According to LDA, a neutral O interstitial defect in Ta$_4$NbMo$_3$ in Pmmm (32-atom cell) has a density of states within about 0.4 eV of the Fermi level of 0.777 states/eV per atom.
At the r2SCAN+rVV10 level, W$_2$MoSe$_2$Te$_4$ in P3m1 shows a lattice constant a of 3.456 Å and a lattice constant c of 21.52 Å.
According to rMS-RPBEl, a Zn substitutional on Al (10-fold site) in delta-FeAl$_3$Si$_2$ in Pbcn (1 in 12) has a substitution energy of 0.35 eV.
At the rVV10 level, a neutral In monovacancy (next to 1 Ga and 3 S) in In$_2$GaSe$_2$S in P3m1 (36-atom cell, from the pure elements) shows a formation energy of 3.11 eV.
According to HSE06, a neutral Zn vacancy (next to 3 Se and 1 Te) in Cd3Zn2Se4Te in R3m (40-atom cell) (remark: doubtful) has a calculated widest gap near the Fermi level of 1.153 eV.
According to HSE06, the (010) surface of PtPd5 in C2/m (16.5 Å film) has a work function of 5.02 eV.
At the PBEsol level, Ba2SiTe4 in Ama2 shows an electron effective mass of 0.35 electron masses.
At the MS-PBEl level, CoAg$_2$Cu in P3m1 shows a density of states within about 0.4 eV of the Fermi level of 0.486 states/eV per atom, a spin polarisation near the Fermi level of -40.34 % and a largest spin moment on one atom of 1.977 μB.
At the PBEsol level, ScNiLiAl in Imm2 shows an elastic Debye temperature of 494.2 K.
At the r2SCAN level, a (010)-oriented SnSi$_3$CGe$_3$ surface in Amm2 (12.3 Å film) shows a density of states within about 0.2 eV of the Fermi level of 0.256 states/eV per atom.
At the BEEF-vdW level, a (100)-oriented CaBiS$_2$Cl surface in C2/m (13.2 Å film) shows a calculated smallest direct gap of 1.353 eV.
At the PET-OMat-S+D3(BJ) (machine-learned potential) level, AuAlS$_2$ in R$\bar{3}$m shows a formation energy of -0.82 eV per atom.